DFT results

SiClI3* → SiI3* + Cl* on the Si-terminated tetragonal WSi2(112) surface was studied in rev-vdW-DF2 (remark: this method missed its lab check; an adsorbate has partly split), where its reaction barrier measured from the adsorbed reactant equals 0.39 eV. the reaction Co(tmeda)Cl* → CoCl* + tmeda* on Co/Si-terminated CoSi(100) precovered with 15.4 Si per nm² (1.56 nm² cell, tmeda: tetramethylethylenediamine) was studied in r²SCAN+rVV10//rev-vdW-DF2 (remark: the same calculation in rev-vdW-DF2 missed its lab check on clean surfaces' barriers; the surface itself rearranges; an adsorbed state may be short-lived; the saddle has no imaginary mode on a rigid slab; the layer is metastable; a lower path, on which other bonds change too, may exist; DFT didn't follow the whole path; the saddle is mainly another motion than the bond's breaking; the slab's lower magnetic state isn't used), where its reaction barrier measured from the adsorbed reactant equals 1.32 eV. the reaction Ru(CH3C(O)CC(CH3)O)* → Ru* + CH3C(O)CC(CH3)O* on Ru/Si-terminated CsCl-type RuSi(110) was studied in r²SCAN+rVV10//rev-vdW-DF2 (remark: the same calculation in rev-vdW-DF2 missed its lab check; the saddle has no imaginary mode on a rigid slab), where its reaction barrier measured from the adsorbed reactant equals 0.70 eV. Within r²SCAN+rVV10//rev-vdW-DF2, the reaction Hf(N(CH3)2)2(NH2)* → Hf(N(CH3)2)2(NH)* + H* on Hf/N-terminated HfN(100) (remark: the same calculation in rev-vdW-DF2 missed its lab check; the program warned about an electronic state; the barrier may be too low, as DFT didn't follow the whole path) is found to have a reaction barrier measured from the adsorbed reactant of 0.84 eV. the reaction AlCpCl2* → AlCl2* + (Cp)* on Al/Rh-terminated RhAl(110) was studied in rev-vdW-DF2 (remark: this method missed its lab check), where its reaction barrier measured from the adsorbed reactant equals 0.32 eV and its transition-state energy referenced to the vapour-phase reactant equals -2.38 eV. Within RPBE//rev-vdW-DF2, the reaction CH3CHO* → CH3CO* + H* on Ni/Si-terminated NiSi(111) is found to have a reaction barrier measured from the adsorbed reactant of 0.83 eV and a transition-state energy referenced to the vapour-phase reactant of -0.41 eV. the dissociation of adsorbed COOH into adsorbed CO2 and H on Ir(211) was studied in RPBE//rev-vdW-DF2, where its reaction barrier measured from the adsorbed reactant equals 1.08 eV. Within optB88-vdW//rev-vdW-DF2, the reaction CO2* → CO* + O* on Ru(0001) precovered with 5.9 O per nm² (1.02 nm² cell) (remark: the same calculation in rev-vdW-DF2 missed its lab check on clean surfaces' barriers; the barrier may be too high, as the path starts above the reactants' lowest state) is found to have a reaction barrier measured from the adsorbed reactant of 0.87 eV, a reverse activation energy relative to the separately adsorbed products of 1.56 eV and a transition-state energy referenced to the vapour-phase reactant of 0.48 eV. Within rev-vdW-DF2, the SiH2F* → SiH2* + F* step on the Si-terminated RhSi(011) slab (MnP prototype, axes b < a < c) (remark: this method missed its lab check) is found to have a reaction barrier measured from the adsorbed reactant of 0.21 eV. the decomposition of the BF adsorbate to B and F adatoms on molybdenum (111) was studied in r²SCAN+rVV10//rev-vdW-DF2 (remark: the same calculation in rev-vdW-DF2 missed its lab check), where its reaction barrier measured from the adsorbed reactant equals 0.70 eV. Within rev-vdW-DF2, the reaction SiH2Cl* → SiHCl* + H* on Si-terminated ZrSi2(021) (axes c < a < b) (remark: this method missed its lab check) is found to have a reaction barrier measured from the adsorbed reactant of 0.45 eV. the reaction cyclo[C(CHCH2)CCHCHCH]* → cyclo[C(CH)CCHCHCH]* + CH2* on Si-terminated IrSi(011) (axes b < a < c) was studied in optB88-vdW//rev-vdW-DF2 (remark: the same calculation in rev-vdW-DF2 missed its lab check), where its reaction barrier measured from the adsorbed reactant equals 1.35 eV. Within rev-vdW-DF2, the elementary step Ni(C2H5)Cl* + * → NiCl* + C2H5* on Ni(111) (remark: this method missed its lab check) is found to have a reaction barrier measured from the adsorbed reactant of 0.53 eV. dissociation of adsorbed SiC into C* and Si* on Rh(211) was studied in r²SCAN+rVV10//rev-vdW-DF2 (remark: the same calculation in rev-vdW-DF2 missed its lab check; the slab's lower magnetic state isn't used), where its reaction barrier measured from the adsorbed reactant equals 0.55 eV. the dissociation of adsorbed HCOO into adsorbed HCO and O on Co(0001) was studied in optB88-vdW//rev-vdW-DF2 (remark: the same calculation in rev-vdW-DF2 missed its lab check), where its reaction barrier measured from the adsorbed reactant equals 0.89 eV. Within rev-vdW-DF2, the reaction (Cp)* → cyclo[CCHCHCHCH]* + H* on Al-terminated γ-TiAl(110) (remark: this method missed its lab check) is found to have a reaction barrier measured from the adsorbed reactant of 1.04 eV.